Computed values

At the r²SCAN level, a (11-20)-oriented hexagonal K2SiF6 surface (P63mc) (top layer 2 F, then K2SiF2) shows a surface energy of 0.31 J/m2.
At the r²SCAN level, a (100)-oriented La3BCCl3 surface (P21/m) (top layer Cl, then Cl and La) shows an outer atoms move out from slab middle (Cl) of -0.01 Å.
At the r2SCAN with HSE06 band edges level, antisite Ag on the Au sublattice (Ag_Au) in AgAuO2 (P21/c) (assuming phase equilibrium with the bulk decomposition products) (remark: further charges may be stable) shows a formation energy with Fermi level in mid gap of 0.17 eV.
At the HSE level, Dy on Ca's site in CaB4O7 (Pmn21) (remark: 4f levels left out) shows a transition level above valence band (+1/-1) of 6.11 eV, a transition level below conduction band (+1/-1) of 2.48 eV, a transition level above valence band (-1/-2) of 7.60 eV and a transition level below conduction band (-1/-2) of 0.99 eV.